Simulation summary

formula  system  method  remark  O 1s BE shift (initial state only) vs. mean O BE of the defect-free film [eV]  O 1s binding energy shift without final-state effects, relative to the same atom in the absence of the defect [eV]
amorphous InGaZnO4  O atom (bonded to 2 Ga and 2 Zn; 3.62 Å from the defect) at interstitial H (charge -1; as H on metal; nearest metals Zn at 1.7 Å, In at 2.1 Å, Zn at 2.9 Å, Ga at 3.0 Å and In at 3.2 Å)  DFT (r2SCAN)  not checked against measurements; a learned potential made the glass; usually not the lowest form at this charge; includes a lasting rearrangement of the glass; without the cell's charged background, about 0.2 eV higher per unit of positive charge; with the core hole its sign may differ  0.05  0.12